Relaxed structures from a DFT study of interstitial P in Bi3SbTe6 (R-3m)

They can include metastable forms and reference structures, such as a clean host or a free molecule. Learned potentials proposed many of the starting structures, and made any amorphous part.

A periodic cell (Bi18PSb6Te36, charge -3), relaxed in r2SCAN+rVV10:
61
Lattice="-4.3691 -2.5225 -10.4233 8.7383 5.045 -10.4233 0 -15.1351 0" pbc="T T T"
Sb 4.347 -7.343 -19.013
Bi 2.425 -11.474 -18.494
Bi 4.378 0.269 -18.496
Te 4.363 -9.46 -17.172
Te 1.659 -14.174 -17.09
Te 2.269 -6.272 -17.145
P 4.453 2.571 -17.09
Te 4.34 -2.459 -16.932
Te 0.06 -5.07 -14.274
Te 6.539 -8.824 -14.233
Te 4.388 -5.148 -14.173
Te -0.018 -12.659 -14.142
Te 2.232 -8.856 -14.126
Te 2.131 -1.256 -14.137
Te 6.556 -1.21 -14.131
Te 4.259 -12.671 -14.035
Sb -0.015 -15.138 -12.492
Sb 4.406 -7.599 -12.488
Bi -2.174 -3.768 -12.542
Bi 6.593 3.805 -12.451
Bi -2.189 -11.376 -12.431
Bi -0.03 -7.532 -12.445
Bi 2.163 -3.779 -12.431
Bi 6.569 -3.828 -12.445
Bi 2.2 -11.334 -12.293
Bi 4.392 0.006 -12.299
Te -2.235 -13.865 -10.477
Te 2.365 -6.42 -10.519
Te 6.632 -6.344 -10.481
Te -2.178 -6.216 -10.48
Te -0.017 -2.568 -10.481
Te 2.006 1.158 -10.454
Te 4.428 -10.13 -10.385
Te 6.544 1.334 -10.387
Te -0.065 -10.054 -10.337
Te 4.369 -2.595 -10.341
Sb 0.185 -5.178 -8.594
Sb 4.173 2.409 -8.47
Bi -0.133 -12.659 -8.369
Bi -2.224 -8.692 -8.381
Bi 4.464 -5.145 -8.379
Bi 2.08 -1.352 -8.371
Bi 2.27 -8.886 -8.338
Bi 6.543 -1.156 -8.339
Bi -2.388 -1.378 -8.156
Te -1.641 -4.103 -6.754
Te 2.115 -11.422 -6.678
Te -2.284 -11.255 -6.732
Te 0.07 -7.515 -6.721
Te 2.214 -3.913 -6.729
Te 4.27 -0.023 -6.673
Te -0.053 -0.034 -6.553
Te 4.415 -7.625 -6.508
Te 0.004 -10.02 -3.854
Te 2.246 1.295 -3.855
Te 0 -2.537 -3.814
Te 2.102 -6.241 -3.745
Bi 0.021 -12.607 -2.119
Sb -0.012 -4.995 -2.065
Te 0.039 0.024 -0.161
Te -0.009 -7.357 -0.097

A periodic cell (Bi18PSb6Te36, charge -1), relaxed in r2SCAN+rVV10 with forces of up to 0.10 eV/Å left:
61
Lattice="-4.3691 -2.5225 -10.4233 8.7383 5.045 -10.4233 0 -15.1351 0" pbc="T T T"
Sb 4.398 -7.466 -18.871
Bi 4.509 0.095 -18.862
Te 4.468 -9.867 -17.177
P 3.42 1.927 -17.223
Te 2.262 -6.322 -17.078
Te 4.334 -2.404 -17.017
Te 1.293 -14.239 -16.652
Te 0.085 -5.056 -14.296
Te 2.312 -8.834 -14.206
Te 6.525 -8.801 -14.219
Te 4.401 -5.098 -14.206
Te 6.619 -1.164 -14.213
Te 4.405 -12.583 -14.112
Te 2.141 -1.286 -14.117
Te -0.073 -12.595 -14.041
Bi -2.107 -3.783 -12.56
Sb 4.432 -7.554 -12.503
Bi 0.05 -7.54 -12.511
Bi 6.594 -3.759 -12.493
Sb 0 -15.122 -12.441
Bi -2.209 -11.283 -12.39
Bi 2.25 -11.308 -12.372
Bi 2.243 -3.803 -12.434
Bi 4.423 0.024 -12.412
Bi 6.606 3.808 -12.425
Te -2.081 -6.304 -10.55
Te -2.234 -13.853 -10.461
Te 6.612 -6.233 -10.528
Te 0.005 -2.577 -10.465
Te -4.249 -2.469 -10.534
Te 2.092 1.201 -10.475
Te -0.02 -10.054 -10.38
Te 4.432 -10.094 -10.389
Te 2.268 -6.373 -10.443
Te 4.385 -2.55 -10.392
Te 8.702 -2.409 -10.42
Te 6.569 1.304 -10.397
Sb 0.1 -5.072 -8.456
Sb 4.213 2.432 -8.495
Bi -0.073 -12.611 -8.407
Bi 2.236 -8.826 -8.369
Bi 6.763 -8.788 -8.42
Bi -2.218 -8.738 -8.367
Bi 4.431 -5.122 -8.367
Bi 2.16 -1.328 -8.399
Bi -2.11 -1.23 -8.426
Bi 6.56 -1.224 -8.353
Te -1.956 -3.832 -6.758
Te 2.116 -11.41 -6.731
Te -2.252 -11.306 -6.685
Te 0.03 -7.497 -6.661
Te 2.176 -3.866 -6.685
Te 4.283 -0.018 -6.717
Te 4.479 -7.652 -6.612
Te 0.012 0.001 -6.612
Te 0.025 -10.014 -3.856
Te 2.259 -13.828 -3.838
Te 2.153 -6.264 -3.783
Te 0.011 -2.565 -3.803
Bi 0.037 -12.555 -2.133
Sb 0.048 -4.998 -2.089

A periodic cell (Bi18PSb6Te36, charge +1), relaxed in r2SCAN+rVV10:
61
Lattice="-4.3691 -2.5225 -10.4233 8.7383 5.045 -10.4233 0 -15.1351 0" pbc="T T T"
Sb 4.345 -7.402 -19.011
Bi 4.353 -0.045 -18.835
Te 4.346 -9.832 -17.243
Te 2.25 -6.373 -17.082
Te 2.105 1.215 -17.13
Te 4.325 -2.518 -16.986
Te 4.875 2.814 -15.61
Te 0.009 -12.697 -14.169
Te 2.26 -8.877 -14.193
Te -0.012 -5.054 -14.25
Te 4.375 -5.126 -14.222
Te 2.119 -1.217 -14.166
Te 6.553 -1.181 -14.191
Te 6.498 -8.893 -14.121
P 4.372 2.524 -13.265
Bi -2.201 -11.335 -12.504
Bi 0.02 -7.574 -12.504
Sb 4.406 -7.59 -12.528
Bi -2.161 -3.787 -12.471
Bi 2.191 -3.814 -12.503
Bi 6.56 -3.769 -12.501
Sb 0.01 0.005 -12.437
Bi 2.082 -11.347 -12.323
Bi 4.323 -0.092 -12.325
Bi 6.56 3.785 -12.206
Te 2.215 -6.357 -10.454
Te -2.177 -6.328 -10.458
Te 6.542 -6.294 -10.456
Te 8.713 -2.475 -10.455
Te -2.192 -13.842 -10.434
Te -0.074 -10.064 -10.37
Te 4.318 -10.059 -10.351
Te 4.357 -2.602 -10.372
Te 0.027 -2.55 -10.435
Te 2.124 1.226 -10.392
Te 6.555 1.198 -10.353
Te -4.295 -2.481 -10.323
Sb 0.135 -5.151 -8.586
Bi 6.509 -8.823 -8.41
Bi -2.108 -1.22 -8.445
Sb 4.343 2.504 -8.356
Bi -0.021 -12.624 -8.319
Bi 2.15 -8.867 -8.293
Bi -2.232 -8.791 -8.323
Bi 4.38 -5.107 -8.325
Bi 2.165 -1.277 -8.322
Bi 6.507 -1.275 -8.294
Te -1.972 -3.938 -6.819
Te -2.291 -11.371 -6.688
Te -0.022 -7.484 -6.658
Te 2.115 -3.866 -6.687
Te 2.227 -11.395 -6.609
Te 4.354 -7.614 -6.564
Te 0.019 0.008 -6.556
Te 4.353 0.053 -6.612
Te -0.009 -10.097 -3.826
Te 2.116 -6.264 -3.801
Te 2.236 1.287 -3.754
Te -0.08 -2.544 -3.699
Sb -0.001 -5.004 -2.105
Bi 0.012 -12.593 -2.049

A periodic cell (Bi18PSb6Te36, charge +1, atomic moments summing to 1.2 μB), relaxed in r2SCAN+rVV10:
61
Lattice="-4.3691 -2.5225 -10.4233 8.7383 5.045 -10.4233 0 -15.1351 0" pbc="T T T"
Sb 4.36 -7.461 -18.935
Bi 4.373 -0.041 -18.847
Te 4.412 -9.864 -17.217
Te 2.014 1.163 -17.195
Te 2.255 -6.361 -17.075
Te 4.324 -2.497 -16.989
Te 4.393 -12.596 -15.561
Te 0.019 -5.049 -14.259
Te 0.034 -12.687 -14.153
Te 2.275 -8.873 -14.174
Te 6.508 -8.844 -14.184
Te 4.389 -5.125 -14.21
Te 2.141 -1.201 -14.152
Te 6.566 -1.167 -14.168
P 4.365 2.519 -13.182
Bi -2.198 -11.321 -12.487
Bi 0.039 -7.562 -12.504
Sb 4.398 -7.571 -12.489
Bi -2.15 -3.787 -12.491
Bi 2.205 -3.815 -12.487
Bi 6.584 -3.759 -12.503
Sb 0 -0.003 -12.446
Bi 2.075 -11.321 -12.285
Bi 4.343 -0.113 -12.285
Bi 6.653 3.84 -12.311
Te 2.244 -6.353 -10.474
Te -2.194 -13.837 -10.447
Te 4.37 -10.069 -10.364
Te -2.169 -6.306 -10.445
Te 6.561 -6.297 -10.447
Te 0.031 -2.553 -10.447
Te -4.297 -2.482 -10.374
Te 2.099 1.21 -10.383
Te 6.576 1.25 -10.364
Te -0.082 -10.044 -10.346
Te 4.37 -2.622 -10.35
Sb 0.089 -5.11 -8.51
Sb 4.278 2.465 -8.462
Bi 6.522 -8.808 -8.424
Bi -2.098 -1.216 -8.424
Bi -0.049 -12.611 -8.326
Bi 2.163 -8.851 -8.318
Bi -2.239 -8.788 -8.319
Bi 4.38 -5.118 -8.318
Bi 2.165 -1.308 -8.328
Bi 6.524 -1.271 -8.318
Te -1.97 -3.865 -6.788
Te -2.283 -11.36 -6.658
Te 2.233 -11.402 -6.654
Te -0.011 -7.485 -6.651
Te 2.129 -3.868 -6.659
Te 4.372 -7.625 -6.564
Te 0.014 0.004 -6.563
Te 4.348 0.061 -6.65
Te 0.008 -10.074 -3.839
Te 2.123 -6.251 -3.79
Te -0.034 -2.558 -3.76
Te 2.25 1.297 -3.772
Bi 0.016 -12.584 -2.069
Sb 0.015 -5.02 -2.064
Te -0.01 -7.494 -0.05

A periodic cell (Bi18PSb6Te36, charge +3), relaxed in r2SCAN+rVV10:
61
Lattice="-4.3691 -2.5225 -10.4233 8.7383 5.045 -10.4233 0 -15.1351 0" pbc="T T T"
Bi 4.453 -0.09 -18.848
Sb 4.319 -7.565 -18.721
Te 2.057 -13.945 -17.206
Te 4.334 -10.035 -17.054
Te 2.218 -6.301 -17.046
Te 4.379 -2.553 -17.048
Te 4.389 2.535 -14.281
Te 2.256 -8.82 -14.224
Te 6.522 -8.767 -14.216
Te 0.02 -5.064 -14.224
Te 4.348 -5.072 -14.22
Te 6.6 -1.208 -14.225
Te -0.07 -12.811 -14.057
Te 1.98 -1.222 -14.056
Bi 2.27 -11.345 -12.47
Bi 0.045 -7.617 -12.514
Sb 4.391 -7.523 -12.546
Bi 6.534 -3.723 -12.514
Bi 4.416 0.068 -12.473
Bi 6.584 3.801 -12.523
Bi -2.258 -11.328 -12.41
Bi -2.151 -3.892 -12.426
Bi 2.167 -3.854 -12.413
Sb -0.048 -0.029 -12.12
Te 4.369 -10.041 -10.529
Te 6.598 1.24 -10.527
Te 0.019 -10.121 -10.425
Te -2.173 -6.323 -10.422
Te 2.185 -6.306 -10.423
Te 6.544 -6.289 -10.422
Te 4.353 -2.491 -10.424
Te 2.186 1.262 -10.425
Te -2.228 -13.852 -10.32
Te 0.001 -2.57 -10.321
Sb 4.415 2.546 -8.736
Bi -0.051 -12.686 -8.38
Bi 2.204 -8.755 -8.437
Bi 6.519 -8.712 -8.423
Bi 2.105 -1.266 -8.377
Bi 6.622 -1.28 -8.434
Bi -2.162 -8.89 -8.337
Sb -0.018 -5.088 -8.3
Bi 4.327 -4.994 -8.336
Bi -2.213 -1.281 -8.326
Te 2.393 -11.39 -6.792
Te 4.442 0.201 -6.79
Te -2.23 -11.405 -6.626
Te 0.023 -7.539 -6.628
Te 4.348 -7.544 -6.624
Te -2.153 -3.847 -6.634
Te 2.117 -3.791 -6.624
Te -0.018 -0.012 -6.569
P 4.376 -12.591 -5.223
Te -0.004 -10.062 -3.801
Te 2.15 -6.31 -3.801
Te 0.037 -2.576 -3.795
Te 2.309 1.332 -3.64
Sb 0.05 -5.046 -2.127
Bi -0.078 -12.532 -2.006
Te 0 -7.568 -0.002
Te -0.001 0 0.001

A periodic cell (Bi18PSb6Te36, charge +5), relaxed in r2SCAN+rVV10:
61
Lattice="-4.3691 -2.5225 -10.4233 8.7383 5.045 -10.4233 0 -15.1351 0" pbc="T T T"
Te 4.349 -5.054 -20.77
Sb 4.352 -7.353 -18.976
Bi 4.361 -0.134 -19.005
Te 2.291 -13.81 -17.089
Te 4.37 -10.162 -17.134
Te 2.265 -6.307 -17.065
Te 4.325 -2.48 -17.014
P 4.393 2.534 -16.396
Te -0.004 -5.033 -14.29
Te 2.25 -8.816 -14.183
Te 6.53 -8.8 -14.206
Te 4.383 -5.109 -14.226
Te 6.595 -1.21 -14.181
Te -0.027 -12.685 -14.148
Te 2.105 -1.25 -14.149
Te 4.337 2.505 -13.941
Sb 4.45 -7.588 -12.562
Sb -0.077 -15.178 -12.523
Bi -2.224 -11.307 -12.527
Bi 0.021 -7.542 -12.537
Bi -2.122 -3.799 -12.485
Bi 2.2 -3.842 -12.529
Bi 6.585 -3.777 -12.536
Bi 6.724 3.881 -12.364
Bi 1.959 -11.235 -12.323
Bi 4.354 -0.253 -12.324
Te -2.189 -13.818 -10.409
Te 4.348 -10.096 -10.441
Te -0.068 -10.04 -10.41
Te -2.152 -6.331 -10.42
Te 6.548 -6.262 -10.42
Te 0.045 -2.553 -10.41
Te 4.375 -2.605 -10.412
Te -4.345 -2.509 -10.446
Te 6.536 1.248 -10.444
Te 2.168 -6.317 -10.349
Te 2.188 1.264 -10.348
Bi 6.435 -8.767 -8.582
Sb 0.176 -5.168 -8.555
Bi -2.025 -1.17 -8.559
Sb 4.175 2.41 -8.589
Bi -0.043 -12.576 -8.313
Bi 2.172 -8.886 -8.308
Bi 2.196 -1.315 -8.313
Bi 6.495 -1.24 -8.308
Bi -2.229 -8.767 -8.245
Bi 4.401 -5.114 -8.243
Te -2.286 -11.362 -6.654
Te 2.258 -11.434 -6.662
Te 2.121 -3.864 -6.657
Te -2.241 -3.75 -6.713
Te 4.333 0.108 -6.656
Te 4.385 -7.631 -6.59
Te 0.035 -7.498 -6.642
Te 0.003 0.001 -6.626
Te 0.009 -10.094 -3.864
Te 2.132 -6.261 -3.804
Te 0.01 -2.558 -3.788
Te 2.227 1.284 -3.781
Bi 0.021 -12.55 -2.06
Sb 0.021 -4.962 -2.139

A periodic cell (Bi18PSb6Te36, charge -2, atomic moments summing to 0.6 μB), relaxed in r2SCAN+rVV10:
61
Lattice="-4.3691 -2.5225 -10.4233 8.7383 5.045 -10.4233 0 -15.1351 0" pbc="T T T"
Sb 4.382 -7.38 -18.948
Bi 4.39 0.171 -18.626
P 4.244 2.451 -17.168
Te 4.37 -9.577 -17.132
Te 2.274 -6.284 -17.117
Te 1.708 0.986 -17.075
Te 4.348 -2.465 -16.95
Te 0.056 -5.062 -14.262
Te 6.528 -8.812 -14.233
Te 4.378 -5.122 -14.165
Te -0.013 -12.663 -14.143
Te 4.321 -12.639 -14.061
Te 2.238 -8.832 -14.144
Te 2.131 -1.248 -14.139
Te 6.581 -1.216 -14.142
Sb -0.009 -15.137 -12.483
Sb 4.396 -7.578 -12.487
Bi -2.168 -3.771 -12.534
Bi 6.594 3.805 -12.453
Bi -2.186 -11.371 -12.421
Bi -0.014 -7.533 -12.438
Bi 2.167 -3.776 -12.421
Bi 6.576 -3.815 -12.438
Bi 2.204 -11.33 -12.335
Bi 4.398 0.008 -12.336
Te 2.328 -6.388 -10.488
Te 6.628 -6.324 -10.465
Te -2.163 -6.23 -10.464
Te 2.046 1.182 -10.452
Te -2.227 -13.887 -10.444
Te 4.418 -10.118 -10.396
Te -0.034 -2.551 -10.444
Te 6.553 1.318 -10.395
Te -0.044 -10.065 -10.344
Te 4.367 -2.571 -10.348
Sb 0.167 -5.13 -8.522
Sb 4.199 2.423 -8.504
Bi -0.112 -12.655 -8.35
Bi -2.206 -8.71 -8.367
Bi 4.458 -5.122 -8.367
Bi 2.092 -1.337 -8.354
Bi 2.252 -8.873 -8.346
Bi 6.546 -1.179 -8.345
Bi -2.401 -16.519 -8.23
Bi 6.714 -8.895 -8.203
Te 2.154 -11.42 -6.686
Te -2.266 -11.272 -6.695
Te 0.065 -7.504 -6.692
Te -1.743 -4.038 -6.711
Te 2.209 -3.889 -6.694
Te 4.289 0.007 -6.685
Te -0.071 -0.044 -6.571
Te 4.412 -7.616 -6.528
Te 0.011 -10.03 -3.842
Te 0.006 -2.55 -3.814
Te 2.249 1.297 -3.846
Te 2.12 -6.259 -3.741
Bi 0.019 -12.603 -2.111
Sb 0.004 -5.011 -2.064
Te 0.046 0.027 -0.153
Te -0.002 -7.399 -0.066

A periodic cell (Bi18PSb6Te36, atomic moments summing to 0.6 μB), relaxed in r2SCAN+rVV10:
61
Lattice="-4.3691 -2.5225 -10.4233 8.7383 5.045 -10.4233 0 -15.1351 0" pbc="T T T"
Sb 4.345 -7.456 -18.979
Bi 4.375 -0.034 -18.836
Te 4.395 -9.828 -17.255
Te 2.244 -6.383 -17.078
Te 2.092 1.207 -17.147
Te 4.318 -2.506 -16.987
Te 4.689 2.704 -15.535
Te 0.012 -5.066 -14.266
Te 0.028 -12.691 -14.161
Te 2.276 -8.899 -14.184
Te 4.384 -5.135 -14.229
Te 2.132 -1.201 -14.16
Te 6.54 -1.151 -14.183
Te 6.503 -8.881 -14.148
P 4.351 2.509 -13.169
Bi -2.206 -11.323 -12.504
Bi 0.039 -7.577 -12.513
Sb 4.392 -7.585 -12.501
Bi -2.17 -3.795 -12.5
Bi 2.2 -3.82 -12.504
Bi 6.568 -3.751 -12.514
Sb 0.009 0.004 -12.433
Bi 2.083 -11.354 -12.288
Bi 4.318 -0.091 -12.287
Bi 6.587 3.801 -12.234
Te -2.194 -13.827 -10.45
Te 2.245 -6.366 -10.501
Te -2.172 -6.319 -10.472
Te 6.553 -6.292 -10.471
Te 0.037 -2.558 -10.452
Te -4.277 -2.471 -10.352
Te 2.095 1.208 -10.375
Te -0.094 -10.055 -10.34
Te 4.345 -10.058 -10.344
Te 4.355 -2.629 -10.343
Te 6.571 1.222 -10.344
Sb 0.085 -5.129 -8.555
Bi 6.527 -8.811 -8.415
Bi -2.092 -1.211 -8.442
Sb 4.341 2.504 -8.371
Bi -0.035 -12.62 -8.319
Bi 2.148 -8.853 -8.302
Bi -2.241 -8.8 -8.337
Bi 4.368 -5.111 -8.337
Bi 2.164 -1.293 -8.322
Bi 6.513 -1.286 -8.302
Te -1.939 -3.895 -6.83
Te -2.297 -11.367 -6.675
Te -0.033 -7.487 -6.652
Te 2.113 -3.879 -6.675
Te 2.226 -11.385 -6.621
Te 4.364 -7.623 -6.563
Te 4.36 0.052 -6.62
Te 0.022 0.009 -6.543
Te -0.008 -10.07 -3.846
Te 2.117 -6.252 -3.809
Te 2.241 1.292 -3.771
Te -0.071 -2.545 -3.728
Bi 0.002 -12.595 -2.076
Sb 0 -5.019 -2.081
Te -0.022 -7.486 -0.08

A periodic cell (Bi18PSb6Te36, charge +2, atomic moments summing to 0.6 μB), relaxed in r2SCAN+rVV10:
61
Lattice="-4.3691 -2.5225 -10.4233 8.7383 5.045 -10.4233 0 -15.1351 0" pbc="T T T"
Bi 4.451 -0.027 -18.826
Sb 4.318 -7.546 -18.731
Te 2.116 -13.911 -17.224
Te 4.378 -2.528 -17.05
Te 4.34 -10.023 -17.046
Te 2.217 -6.29 -17.049
Te 4.39 2.535 -14.286
Te 2.25 -8.802 -14.207
Te 6.512 -8.767 -14.224
Te 0.003 -5.053 -14.222
Te 4.342 -5.068 -14.223
Te 6.609 -1.221 -14.21
Te -0.069 -12.816 -14.061
Te 1.975 -1.218 -14.061
Bi 2.276 -11.334 -12.468
Bi 0.008 -7.591 -12.488
Sb 4.378 -7.512 -12.54
Bi 6.537 -3.766 -12.488
Bi 4.425 0.067 -12.47
Bi 6.585 3.801 -12.533
Bi -2.256 -11.345 -12.416
Bi -2.203 -3.867 -12.446
Bi 2.156 -3.844 -12.419
Sb -0.061 -0.037 -12.133
Te 4.38 -10.042 -10.533
Te 6.602 1.247 -10.532
Te 0.021 -10.124 -10.426
Te -2.159 -6.351 -10.422
Te 2.185 -6.306 -10.424
Te 6.529 -6.262 -10.424
Te 4.351 -2.488 -10.425
Te 2.186 1.261 -10.425
Te -2.232 -13.86 -10.315
Te -0.01 -2.57 -10.316
Sb 4.431 2.557 -8.721
Bi -0.06 -12.685 -8.384
Bi -2.166 -8.847 -8.361
Bi 2.216 -8.765 -8.431
Bi 6.573 -8.742 -8.401
Bi 4.364 -5.019 -8.362
Bi 2.101 -1.276 -8.379
Bi 6.621 -1.264 -8.428
Sb -0.006 -5.1 -8.308
Bi -2.214 -1.28 -8.315
Te 2.395 -11.394 -6.787
Te 4.439 0.206 -6.787
Te -2.238 -11.394 -6.64
Te 4.367 -7.556 -6.628
Te 0.03 -7.545 -6.626
Te -2.142 -3.847 -6.624
Te 2.123 -3.81 -6.641
Te -0.018 -0.013 -6.563
P 4.369 -12.591 -5.219
Te -0.005 -10.083 -3.8
Te 2.153 -6.322 -3.799
Te 0.03 -2.589 -3.804
Te 2.25 1.298 -3.622
Sb 0.052 -5.066 -2.118
Bi -0.08 -12.587 -2.025
Te 0.001 -7.568 -0.002
Te 0.001 0.001 -0.001

A periodic cell (Bi18PSb6Te36, charge +4, atomic moments summing to 0.6 μB), relaxed in r2SCAN+rVV10:
61
Lattice="-4.3691 -2.5225 -10.4233 8.7383 5.045 -10.4233 0 -15.1351 0" pbc="T T T"
Bi 4.47 -0.096 -18.851
Sb 4.326 -7.553 -18.712
Te 2.03 -13.961 -17.229
Te 4.327 -10.03 -17.062
Te 2.227 -6.306 -17.041
Te 4.381 -2.553 -17.043
Te 4.39 2.536 -14.271
Te 2.25 -8.811 -14.243
Te 6.522 -8.761 -14.211
Te 0.02 -5.067 -14.231
Te 4.349 -5.081 -14.223
Te 6.603 -1.215 -14.243
Te -0.07 -12.821 -14.058
Te 1.973 -1.215 -14.058
Sb 4.378 -7.523 -12.558
Bi 2.269 -11.332 -12.48
Bi 0.047 -7.622 -12.522
Bi 6.533 -3.717 -12.521
Bi 4.425 0.061 -12.483
Bi 6.59 3.805 -12.515
Bi -2.263 -11.326 -12.414
Bi -2.153 -3.907 -12.424
Bi 2.166 -3.858 -12.417
Sb -0.041 -0.026 -12.111
Te 4.372 -10.058 -10.52
Te 6.586 1.248 -10.518
Te 0.014 -10.115 -10.425
Te -2.176 -6.317 -10.421
Te 2.185 -6.306 -10.424
Te 6.547 -6.294 -10.423
Te 4.357 -2.497 -10.425
Te 2.184 1.261 -10.426
Te -2.215 -13.861 -10.328
Te -0.002 -2.555 -10.33
Sb 4.408 2.541 -8.748
Bi -0.06 -12.677 -8.369
Bi 2.204 -8.752 -8.432
Bi 6.521 -8.694 -8.426
Bi 2.105 -1.278 -8.367
Bi 6.626 -1.282 -8.429
Bi -2.16 -8.896 -8.33
Sb -0.005 -5.088 -8.289
Bi 4.327 -4.99 -8.329
Bi -2.219 -1.284 -8.332
Te 2.402 -11.396 -6.791
Te 4.44 0.21 -6.79
Te -2.234 -11.398 -6.605
Te 0.021 -7.531 -6.625
Te 4.347 -7.542 -6.617
Te -2.152 -3.853 -6.637
Te 2.124 -3.799 -6.606
Te -0.018 -0.013 -6.578
P 4.379 -12.59 -5.224
Te -0.006 -10.062 -3.807
Te 2.142 -6.304 -3.805
Te 0.043 -2.581 -3.787
Te 2.332 1.347 -3.62
Sb 0.044 -5.058 -2.137
Bi -0.092 -12.526 -2.004
Te 0 -7.568 -0.001
Te -0.001 0 0.001

A periodic cell (Bi18PSb6Te36, charge +5), relaxed in r2SCAN+rVV10:
61
Lattice="-4.3691 -2.5225 -10.4233 8.7383 5.045 -10.4233 0 -15.1351 0" pbc="T T T"
Sb 4.381 -7.593 -18.921
Bi 4.252 -0.013 -18.786
Te 2.099 -13.901 -17.123
Te 4.384 -10.016 -17.128
Te 2.328 -6.364 -17.095
Te 4.331 -2.548 -17.031
Te -0.03 -5.059 -14.454
Te 2.246 -8.871 -14.26
Te 4.427 -5.088 -14.251
Te 2.176 -1.187 -14.254
Te -0.015 -12.695 -14.183
Te 4.335 -12.577 -14.225
Te 6.471 -8.794 -14.181
Te 6.584 -1.244 -14.185
Bi -0.006 -7.669 -12.669
Bi -2.278 -3.733 -12.67
Sb 0.001 -15.094 -12.613
Sb 4.402 -7.584 -12.612
Bi 2.403 -3.654 -12.553
Bi 6.616 -3.82 -12.453
Bi 4.37 0.076 -12.455
Bi -2.218 -11.39 -12.431
Bi 6.5 -11.357 -12.435
Bi 2.18 -11.348 -12.42
Te -0.018 -10.059 -10.453
Te -2.156 -6.287 -10.549
Te 2.034 -6.25 -10.486
Te -0.03 -2.67 -10.494
Te 4.334 -2.54 -10.505
Te -2.175 -13.921 -10.429
Te 4.331 -10.057 -10.429
Te 6.484 -6.299 -10.412
Te 8.727 -2.514 -10.431
Te 2.16 1.203 -10.412
Te 6.555 1.251 -10.432
P -0.08 -5.085 -9.795
Sb 4.356 -12.584 -8.501
Bi -2.224 -16.348 -8.364
Bi 0.004 -12.613 -8.419
Bi -2.257 -8.924 -8.367
Bi 2.203 -8.882 -8.367
Bi 6.554 -8.823 -8.417
Bi 4.473 -5.03 -8.252
Bi 6.57 -1.25 -8.346
Bi 2.249 -1.173 -8.257
Sb 0.092 -4.988 -7.245
Te -2.254 -11.409 -6.702
Te 2.257 -11.374 -6.711
Te 4.388 0.155 -6.678
Te -0.003 -15.104 -6.629
Te 4.394 -7.588 -6.627
Te -0.06 -7.693 -6.482
Te -2.324 -3.767 -6.48
Te 2.594 -3.544 -6.093
Te 2.174 -13.793 -3.835
Te 0.01 -10.132 -3.799
Te 2.098 -6.37 -3.812
Te -0.102 -2.564 -3.812
Sb -0.049 -5.07 -2.2
Bi -0.005 -12.614 -1.993
Te 0.017 -0.029 -0.028

A periodic cell (Bi18PSb6Te36, charge +5), relaxed in r2SCAN+rVV10:
61
Lattice="-4.3691 -2.5225 -10.4233 8.7383 5.045 -10.4233 0 -15.1351 0" pbc="T T T"
Bi 4.484 -0.099 -18.851
Sb 4.333 -7.54 -18.702
Te 2.007 -13.974 -17.249
Te 4.328 -10.023 -17.07
Te 2.234 -6.309 -17.044
Te 4.382 -2.555 -17.033
Te 4.388 -12.599 -14.264
Te 2.237 -8.807 -14.252
Te 6.599 -1.222 -14.253
Te 6.519 -8.759 -14.204
Te 0.021 -5.07 -14.238
Te 4.345 -5.09 -14.226
Te -0.073 -12.828 -14.058
Te 1.965 -1.216 -14.059
Sb 4.364 -7.524 -12.57
Bi 2.263 -11.329 -12.49
Bi 0.044 -7.622 -12.524
Bi 6.529 -3.717 -12.528
Bi 4.423 0.056 -12.492
Bi 6.591 3.805 -12.509
Bi -2.27 -11.33 -12.421
Bi -2.156 -3.926 -12.422
Bi 2.16 -3.862 -12.423
Sb -0.035 -0.021 -12.094
Te 4.373 -10.076 -10.511
Te 6.571 1.258 -10.509
Te 0.011 -10.111 -10.424
Te -2.181 -6.311 -10.422
Te 2.185 -6.306 -10.424
Te 6.551 -6.3 -10.425
Te 4.359 -2.502 -10.427
Te 2.185 1.261 -10.425
Te -2.199 -13.869 -10.339
Te -0.003 -2.535 -10.338
Sb 4.404 2.539 -8.757
Bi -0.056 -12.672 -8.359
Bi 2.212 -8.748 -8.429
Bi 6.526 -8.68 -8.428
Bi 2.112 -1.283 -8.358
Bi 6.633 -1.28 -8.425
Bi -2.159 -8.896 -8.323
Sb 0.007 -5.088 -8.276
Bi 4.327 -4.99 -8.326
Bi -2.219 -1.283 -8.34
Te 2.411 -11.395 -6.788
Te 4.444 0.216 -6.789
Te -2.228 -11.392 -6.596
Te 0.025 -7.523 -6.625
Te 4.348 -7.54 -6.611
Te -2.148 -3.854 -6.645
Te 2.135 -3.805 -6.596
Te -0.016 -0.013 -6.585
P 4.374 -12.596 -5.218
Te -0.011 -10.059 -3.817
Te 2.132 -6.302 -3.803
Te 0.042 -2.587 -3.779
Te 2.361 1.363 -3.598
Sb 0.034 -5.069 -2.147
Bi -0.11 -12.518 -2.002
Te 0 -7.567 -0.002
Te 0 0 0
